First-principles data

Hf0.5Zr0.5O2 (polar orthorhombic, No. 29) doped with Sc and W on 6.25% and 3.12% of the cation sites respectively, stress-free, single Zr15Hf14Sc2WO64 special quasirandom structure, lowest-barrier path found without constraints for polarization reversal in 32 formula units
functional: r2SCAN+rVV10
remark: not checked against measurements
switching barrier: 45.3 meV per formula unit

In–P oxidation by Cl2(aq) in InP modeled as the In(OH)2(H2O)-PH2 cluster, extra explicit H2O: 3, etchant: 1 mol/L, reaction type: multistep oxidation
functional: LC-ωPBE-D3(BJ)/SMD//B3LYP-D4
remark: this method missed its lab check; the change with temperature is unreliable; a lower path may exist; the metal has fewer neighbors than in many solids, so may react far more easily than its film; the metal may hold too few waters; ωB97M-V's barriers on metals are below measured ones
log10 of the Eyring rate per bond in s⁻¹ (80 °C, 1 mol/L of etchant): 11.6